According to PBEsol+DMFT, V$_{2}$CuF$_{12}$ (P$\bar{1}$, no. 2) has a largest long-lived d-shell local moment in the paramagnetic state of 0.967 Bohr magnetons and a max. d-shell μ$_{inst}$ of 0.993 Bohr magnetons.
According to PBEsol, the (110) surface of AgAuPdSn (F-43m) (13.8 Å film) has an electronic DOS in a window of about ±0.2 eV centered on the Fermi energy of 0.353 states/eV per atom.
According to PET-OMAD-S (machine-learned potential), BaSr4Ca (Amm2) has a Voigt–Reuss–Hill shear modulus of 6.00 GPa, a Hill Young's modulus E$_{H}$ of 15.35 GPa, a maximum zone-centre vibrational frequency of the computational cell of 108.5 cm⁻¹, a mixing energy relative to Ba$_{5}$Ca and Sr$_{5}$Ca in the P$\bar{6}$2m structure of 4.251 meV atom⁻¹, an isotropic Poisson ratio (VRH) of 0.279 and a polycrystalline P-wave velocity of 2.617 km s⁻¹.
According to PBEsol, the (11-20) surface of Ba2Pd6GeAs (R-3m) (13.3 Å film) has a vacuum work function of 3.94 eV.
According to PBEsol, Al$_{4}$Fe$_{3}$ (C2/m, no. 12) has an a of 9.994 Å, a unit cell dimension b of 7.424 Å, a c-axis length of 7.673 Å, a D$_{calc}$ of 5.022 g/cm3, a ⟨d$_{NN}$⟩ of 2.428 Å and a conventional unit cell angle β of 106.3 deg.
According to HISS, a BiCuBa(11$\bar{2}$0) slab (P$\bar{6}$m2, no. 187) (6.9 Å film) has a calculated band gap of 0.50 eV.
According to r2SCAN, an Au$_{2}$Ca$_{4}$Sr(001) slab (P2$_{1}$/m, no. 11) (8.1 Å film) has a surface energy per unit area of 0.55 J m-2.
According to HSE06, a GaMg$_{2}$Ge(010) slab (P2$_{1}$/m, no. 11) (7.9 Å film) has a vacuum work function of 4.14 eV.
According to r2SCAN, a neutral O interstitial in SrAg9Zn3 (C2/m) (26-atom cell, from the pure elements) has a formation energy E$_{f}$ of -1.98 eV.
At the PBEsol level, a UBaTe$_{4}$(100) slab (C2/m, no. 12) (6.1 Å film) shows a vacuum work function of 4.12 eV.
According to rVV10, V$_{3}$Ti (Cmcm, no. 63) has an electronic DOS in a window of about ±0.2 eV centered on the Fermi energy of 1.683 states/eV per atom.
At the HSE06 level, a neutral P-site vacancy (next to 3 Mo, 2 Nb and 1 Ta) in MoNbTaP$_{3}$ (Cm, no. 8) (36-atom cell, from the pure elements) (remark: doubtful: it includes the strain energy of another functional's geometry) shows a formation energy E$_{f}$ of 4.08 eV.